With DFT-LDA, we obtain for PbSn<sub>4</sub>GeSi<sub>2</sub> in Cm an enthalpy of formation of 0.1 eV/atom. Calculations on ReVB<sub>2</sub> (rhenium vanadium boride) in Amm2 with r2SCAN+rVV10 yield an enthalpy of formation of -0.6 eV/atom.